DFT results

| formula | system | method | remark | distance between Pt and its nearest neighbor Se in the +4 charge state [Å] | distance between Pt and its nearest neighbor Se in the 0 charge state [Å] | distance between Pt and its nearest neighbor Se in the -2 charge state [Å] | distance between Pt and its nearest neighbor Se in the -4 charge state [Å] |
|---|---|---|---|---|---|---|---|
| orthorhombic Sb$_2$Se$_3$ | Pt$_\text{i}$ defect | DD-RSH-CAM | this charge state isn't settled | 2.55 | 2.40 | 2.54 | 2.54 |